HSE06+SOC predicts that Nb₂CuSrO₆F (I4̄m2) has a Seebeck coefficient along a at zero doping and T = 600 K of -1032 uV/K. r2SCAN predicts that Ruddlesden-Popper Sr2TiO4 (I4/mmm) has an electron polaron effective mass of 1.7 mₑ. r2SCAN predicts that Ga₃PuB₄O₁₂ (C2) has a Pu spin moment magnitude (with SOC) of 4.28 μB and a total spin moment M_spin with spin–orbit coupling (SOC) of 4.85 μB per formula unit. r²SCAN+rVV10 gives the 197Au Mössbauer parameters of AuRb₂Sb (Cmcm) a quadrupole splitting (QS) at the Au site of -5.28 mm/s, an EFG tensor eigenvalue Vzz for Au of -49.7 ×10²¹ V/m² and an electric field gradient asymmetry η at the gold nucleus of 0.07. HSE06+SOC gives NaAsS₂ (P2₁/c) a Seebeck coefficient S (undoped, DOS scattering, 900 K) of -1098 uV/K. r²SCAN+rVV10 gives BiAu₂La₂ (P4/mbm) an electric field gradient asymmetry η at the lanthanum nucleus of 0.24, an EFG tensor eigenvalue Vzz for Au of -11.6 ×10²¹ V/m² and an electric field gradient asymmetry η at the gold nucleus of 0.93. r2SCAN gives the 193Ir Mössbauer parameters of CuIr₂Y₄ (R3̄m) a quadrupole splitting (QS) at the Ir site of 0.07 mm/s, an EFG tensor eigenvalue Vzz for Ir of 0.46 ×10²¹ V/m² and an electric field gradient asymmetry η at the iridium nucleus of 0.00. r²SCAN+rVV10 with HSE06 band edges predicts that the antiferroelectric PbZrO₃(001)/tetragonal AgLaOS(001) interface (remark: this method missed its lab check) has a ΔEc (PbZrO₃ relative to AgLaOS) of 0.59 eV. r2SCAN predicts that ZrIrIn (Pnma) has an absolute value of eQV_zz/h at the iridium nucleus of 485 MHz and a highest ν_NQR(Ir) of 255 MHz. r2SCAN gives the 197Au Mössbauer parameters of GaAuMn₂ (P4/mmm) a quadrupole splitting (QS) at the Au site of 0.30 mm/s, an EFG tensor eigenvalue Vzz for Au of 2.84 ×10²¹ V/m² and an electric field gradient asymmetry η at the gold nucleus of 0.18. r2SCAN gives NaPO₃ (P1̄) (temperature: 300 K) a median lifetime of phonons carrying heat along the best-conducting direction of 1.6 ps. r²SCAN with HSE06 band edges gives W at the Bi position (WBi) in Bi₂BaO₆ (P3̄1m) (μi fixed by the host's decomposition phases) a ΔHf (EF = E_VBM + Eg/2) of 0.45 eV. GW (G0W0 from r²SCAN) gives GaNi₂Ti₂Sb (I4̄2d) a calculated energy band gap of 0.70 eV. DD-RSH-CAM gives the S vacancy (VS) in Ag₄K₂S₃ (C2/m) (atomic position 4i: 0.03, 0, 0.78) (remark: further charges may be stable) a transition level (0/2+) above Ev of 0.61 eV and a transition level (0/2+) below Ec of 0.67 eV. r²SCAN+U predicts that EuLiRb₂I₆ (Fm3̄m) has a Curie temperature TC of 8.4 K, a TMF of 11 K, a Curie–Weiss temperature of 11 K and an energy width of the spin-wave spectrum of 1.7 meV. r²SCAN+U predicts that RbCrS₂O₈ (P3̄) (temperature: 600 K) has a 50% quantile of the κL-weighted phonon frequency distribution for a 100 nm grain size of 110 cm-1 and a 90% quantile of the κL-weighted phonon frequency distribution for a 100 nm grain size of 1131 cm-1. r2SCAN predicts that Ho3Ga5O12 (Ia-3d) (at 300 K) has an ω at 50% κph accumulation of 46 cm-1 and an ω at 90% κph accumulation of 86 cm-1. r2SCAN predicts that PtRhZr₆ (R3̄) has an EFG tensor eigenvalue Vzz for Pt of -2.53 ×10²¹ V/m² and an electric field gradient asymmetry η at the platinum nucleus of 0.00. r²SCAN+rVV10 gives HgEuRbSe₃ (Cmcm) an absolute value of eQV_zz/h at the mercury nucleus of 173 MHz and a highest ν_NQR(Hg) of 87.9 MHz. r2SCAN gives Sc2CoNi3 (R-3m) a C44 of 43.7 GPa and a C14 of 15.2 GPa. HSE06 gives the As vacancy (VAs) in RuAsP (Pmn2₁) an acceptor level (1-/0) above Ev of 0.57 eV and an acceptor level (1-/0) below Ec of 0.43 eV. r2SCAN predicts that TiAuGa2 (Cmcm) has an EFG tensor eigenvalue Vzz for Au of -12.5 ×10²¹ V/m² and an electric field gradient asymmetry η at the gold nucleus of 0.29. r2SCAN predicts that Mn₂N (Cmcm) has a modulus of rigidity (G) of 99.8 GPa, a Young modulus of 233 GPa, a Poisson ratio of 0.17, a B of 117 GPa and a Ranganathan–Ostoja-Starzewski anisotropy index of 0.43. r2SCAN predicts that Sr3Pt4Ge4 (Immm) has a luminous transmittance of a 10 nm thick film of 41 %.